Calculated properties

## monoclinic Ti$_{4}$CN (space group C2/m)
MACE-MPA-0 (machine-learned potential) results
formation energy per atom: -0.99 eV atom⁻¹

## scheelite-type BaWO4 (space group I41/a)
r2SCAN meta-GGA results
remark: doubtful: it includes the strain energy of another functional's geometry
formation energy per atom: -2.85 eV atom⁻¹
measured: formation enthalpy -2.91 eV/atom (298 K)

## rhombohedral molybdenum selenide (Mo$_{3}$Se$_{4}$) (space group R$\bar{3}$m), nanosheet, 1L nanosheet
optB88-vdW results
remark: doubtful: it includes the strain energy of another functional's geometry
formation energy per atom: -0.04 eV atom⁻¹

## monoclinic ordered CdS$_{0.25}$Se$_{0.75}$ (space group Cm)
SevenNet-l3i5 (machine-learned potential) results
formation energy per atom: -0.63 eV atom⁻¹

## rhombohedral ordered AlP$_{0.2}$As$_{0.6}$Sb$_{0.2}$ (space group R3m)
LAK results
remark: doubtful: it includes the strain energy of another functional's geometry
formation energy per atom: -0.50 eV atom⁻¹

## trigonal barium cadmium antimonide (BaCd$_{2}$Sb$_{2}$) (space group P$\bar{3}$m1)
PET-OMat-S (machine-learned potential) results
formation energy per atom: -0.53 eV atom⁻¹

## trigonal Hf$_{3}$SeS$_{5}$ (space group P31m)
revPBE results
remark: doubtful: it includes the strain energy of another functional's geometry
formation energy per atom: -1.45 eV atom⁻¹

## monoclinic V$_{2}$Nb$_{4}$C$_{3}$N$_{3}$ (space group C2/m)
DFT (PBEsol) results
formation energy per atom: -0.88 eV atom⁻¹

## Hf2SSeTe2 (space group Cm)
rev-vdW-DF2 results
remark: doubtful: it includes the strain energy of another functional's geometry
formation energy per atom: -1.21 eV atom⁻¹

## monoclinic sodium silver aluminum oxide (Na$_{2}$AgAl$_{3}$O$_{6}$) (space group C2/m)
DFT (PBE) results
formation energy per atom: -2.28 eV atom⁻¹

## Hf2ZrS6 (space group C2/m), sheet, 1 layer
PBE+D3(BJ) results
formation energy per atom: -1.60 eV atom⁻¹

## cubic triiron silicide (space group Pm$\bar{3}$m)
SevenNet-0 (machine-learned potential) results
formation energy per atom: -0.34 eV atom⁻¹
measured: Fe3Si (Fm-3m): formation enthalpy -93.8 kJ/mol (298 K)

## orthorhombic ordered Hf$_{0.5}$Zr$_{0.5}$TiN (space group Cmmm)
optB88-vdW results
remark: doubtful: it includes the strain energy of another functional's geometry
formation energy per atom: -1.43 eV atom⁻¹

## monoclinic Hf$_{2}$ZrCN$_{2}$ (space group C2)
MACE-MPA-0 (machine-learned potential) results
formation energy per atom: -1.59 eV atom⁻¹

## Zr2SSe3 (space group Cm), sheet, 1 layer
rev-vdW-DF2 results
formation energy per atom: -1.37 eV atom⁻¹

## rhombohedral potassium yttrium sulfide (KYS$_{2}$) (space group R$\bar{3}$m)
r2SCAN+D3(BJ) results
formation energy per atom: -2.29 eV atom⁻¹